Computed values

Within HSE06, Ta4Pt5Pd intermetallic (#123) is found to have a formation energy of -0.68 eV/atom. Sn2Cd2S3Te (P4mm) was studied in PBEsol, where its formation energy equals -0.36 eV/atom. NaAlW2O8 (P-3m1) was studied in AM05, where its formation energy equals -2.32 eV/atom. ordered Rb0.5K0.5PbSb (#156) was studied in r2SCAN+SOC, where its formation energy equals -0.43 eV/atom. Mo3RuIrPt intermetallic (#38) was studied in PET-OMat-S (machine-learned potential), where its formation energy equals -0.13 eV/atom. Within LDA, RbAgSiF6 (P312) is found to have a formation energy of -2.91 eV/atom. L10 PdMn (#123) was studied in AM05 (remark: doubtful: it includes the strain energy of another functional's geometry), where its formation energy equals -0.11 eV/atom. Within PET-OMat-S (machine-learned potential), Ta5Ni intermetallic (#123) is found to have a formation energy of -0.04 eV/atom.